Computed values

When a Zn atom (bonded to 4 O and 1 H; to 4 O without the defect; 1.80 Å from the defect) at two interstitial H from a split H2 (charge 0; as one H on metal and a hydroxyl; the metals nearest to either H are Zn at 1.7 Å, Zn at 1.8 Å, Zn at 2.2 Å, In at 2.6 Å and In at 2.8 Å) in amorphous multicomponent oxide with In, Ga and Zn cations in a mole ratio of 2:1:3 is calculated with r²SCAN (remark: such values missed their lab check; a learned potential made the glass), the C_Q (e²qQ/h) of ⁶⁷Zn is -5.0 MHz and the EFG asymmetry parameter η is 0.68.
We ran r2SCAN+rVV10 on a lone chromium (Cr) atom on free-standing monolayer h-BN with an isolated B vacancy, lattice stretched 2% in both in-plane directions (remark: this method missed its lab check) and found that its energy of the lowest-energy site referenced to the adatom on the pristine sheet is -8.92 eV and its energy at the top of the pass-through path measured from the adatom state on the pristine monolayer is -7.65 eV.
When a bilayer of MoSiGeN4 (N-Ge-N-Mo-N-Si-N from the bottom) on MoSiGeN4 (N-Si-N-Mo-N-Ge-N from the bottom) with its upper layer shifted 5/6 of the cell's long diagonal from AbBcBbA AcCbCcA stacking (sites lettered from the bottom, anions in capitals, AbBcBbA BaAcAaB is at 1/3) is calculated with r2SCAN+rVV10 (remark: not checked against measurements), the energy of this stacking minus that of AbBcBbA BaAcAaB stacking is 65.41 meV per unit cell and the spacing of the atomic planes bounding the van der Waals gap is 3.146 angstrom.
When the aqueous reaction HF + SiF3(Si(GeH3)2(SiH3)) → SiF4 + SiH(GeH3)2(SiH3) (undissociated molecules at 1 mol/L in pure water, no explicit solvent) is calculated with LC-ωPBE-D3(BJ)/SMD//B3LYP-D4 (remark: checked against only a few measurements; the continuum hydrates HF too weakly), the reaction Gibbs energy Δ_rG at 25 °C is -99.4 kJ/mol.
We ran r²SCAN on vacancy-assisted cadmium migration in scandium trialuminide (space group Pm-3m) (occupying the Al lattice site, associated with a missing Al atom) and found that its net atomic charge of Cd from Bader analysis, lowest-energy state is -0.89 e, its magnetic moment of the cadmium atom in the minimum-energy configuration is 0 Bohr magnetons, its ground-state relaxation volume is 4.6 Å3, its minimum Cd-Al distance in the ground state is 2.85 angstrom and its minimum Cd-Sc distance in the ground state is 2.92 angstrom.
When polar orthorhombic HfO2 (space group 29) with cation-site Tb at 6.25% and compensating O vacancies on 1.56% of the O sublattice (fully relaxed, single Hf30Tb2O63 SQS) is calculated with HSE06 (remark: not checked against measurements), the bulk modulus K (VRH) is 210 GPa and the Hill-averaged shear modulus is 107 GPa.
We ran r2SCAN+rVV10 on Br-covered InP(110) at a coverage of 4.1 Br atoms/nm², starting from the clean surface (1.47 nm² supercell) (remark: a rebuilt layer, which a real surface needn't reach; this method missed its lab check on level shifts) and found that its highest occupied state of the slab's upper half relative to the vacuum level is -6.12 eV and its conduction band minimum of the slab's upper half relative to vacuum is -4.96 eV.
We ran r2SCAN on r2SCAN+rVV10 geometries on the adsorbed product of the step O-H* + (O)2ZrCl2* → (O)3ZrCl* + HCl (earlier: ZrCl4 binds at O-H and loses Cl as HCl, then the grafted group loses Cl as HCl to another O-H) on hydroxylated α-Al2O3(0001), with 15.3 bridging OH per nm² (coverage 0.73 per nm²) (remark: the product may have lower forms) and found that its vacuum-level shift upon adsorption (vs. the adsorbate-free surface) is 0.99 eV.
We ran DD-r2SCAN on the C_i–O_i complex in 4H-silicon carbide (space group P63mc) (total spin moment of 0 μB in the 0 charge state and 1 μB in the -1 charge state, with a metastable structure in the 0 charge state) and found that its E(0/−1) - E_VBM is 1.93 eV and its E_CBM - E(0/−1) is 1.57 eV.
When the band of the symmetric N-H stretch of weakly hydrogen-bonded NH2 bonded to Hf and Si (2 modes per cell) at the reacting site after the step N-HfCl3* + N2H4 → N-HfCl2(NHNH2)* + HCl (earlier: HfCl4 binds at N-H and loses Cl as HCl) on β-Si3N4(0001) functionalized with NH2 at 6.0/nm² and NH at 6.0/nm² (1.5 nm² surface cell) is calculated with GGA-PBEsol (remark: not checked against measurements; the product may have lower forms), the IR band intensity per simulation cell (electric field along the surface normal) is 23 km/mol.
When the gas-phase protolysis ReF6 + H2O2 → Re(OOH)F5 + HF is calculated with r2SCAN-D4//ωB97X-D3(BJ) (remark: the same calculation in ωB97M-V missed its lab check on transition metals' reaction enthalpies; strong spin-orbit coupling is left out), the reaction enthalpy ΔH_r (298 K) is -36.0 kJ/mol.
When an ordered monolayer of the phosphonic acid C11H23O3P (R-PO(OH)2 → RPO3H* + ½ H2, R = undec-10-enyl) on pristine (111) facet of Ni (coverage 4.81 molecules nm⁻², 1 per surface cell) is calculated with rev-vdW-DF2 (remark: not checked against measurements; uncertain by about 0.2 μB), the change in spin moment of the ferromagnetic slab upon adsorption is 0.2 μB per molecule.
When Hf on La's site next to Y on La's site in hexagonal La2O3 (space group P-3m1) (charge +1, on the O site with 4 La at 2.37 to 2.45 Å, atom: Y with 7 O at 2.24 to 2.60 Å, part of the defect) is calculated with HSE06 ΔSCF on r2SCAN geometries (remark: such values missed their lab check, which had only other elements), the Y 3d core-level shift with respect to Y_La in the 0 charge state is -0.10 eV.
We ran rev-vdW-DF2 on r2SCAN+rVV10 geometries on one N2 molecule in amorphous SnO2 (at one cell's bottleneck, in a ring of 6 Sn and 6 O atoms, centred 1.28 Å from the nearest atom of the undisturbed glass, closest contact N to O 2.17 Å) (remark: not checked against measurements; a learned potential made the glass; bonds of the glass change; for the intact gas, which may also react with the glass; a lower path may be missing) and found that its bottleneck energy of the easiest permeation path through the glass, relative to the permeant in vacuum is 4.90 eV and its migration energy E_m (deepest site to the peak of the lowest-barrier path across the glass) is 2.72 eV.
When PH3 adsorbed on fluorinated bixbyite In2O3(111) with 10.1 F per nm² (adsorbed without dissociation, 0.56/nm²) is calculated with r2SCAN+rVV10 (remark: electrons probably enter the slab's conduction band, so it's sensitive to the cell and method; a lower structure may have been missed; one of several forms of this termination), the d_min(P_ads-O_surf) is 1.57 angstrom and the largest change in phosphorus-hydrogen bond length on adsorption is -0.025 angstrom.
When a random O atom in a-InZnO (In:Zn = 1:2) (in the absence of defects) is calculated with r2SCAN with half a core hole (remark: such values missed their lab check; a learned potential made the glass), the ⟨E_onset⟩ of O K-edge XAS over the 6 sites bound to 3 In and 1 Zn (σ = 0.25 Mb, 1 eV smearing, energy scale set by the measured ZnO peak) is 531.46 eV, the ⟨E_onset⟩ of O K-edge XAS over the 19 sites bound to 1 In and 3 Zn (σ = 0.25 Mb, 1 eV smearing, energy scale set by the measured ZnO peak) is 531.73 eV, the site-averaged O K-edge XANES onset energy (3 sites with 4 Zn nearest neighbors, 0.25 Mb cross-section criterion, 1 eV broadening, energy scale aligned with the measured ZnO peak) is 532.15 eV, the 56-site mean of the normalised first moment M_1/M_0 of the O K-edge XAS (528–548 eV integration window, 1 eV broadening, calibrated against the measured ZnO peak) is 538.56 eV, the center of gravity of the O K-edge absorption spectrum between 528 and 548 eV (broadened by 1 eV, calibrated against the measured peak of ZnO, lowest of 56 sites) is 537.90 eV and the spectral centre of mass of the O K-edge absorption (528 to 548 eV, 1 eV smearing, calibrated using the measured peak of ZnO, maximum among 56 sites) is 539.13 eV.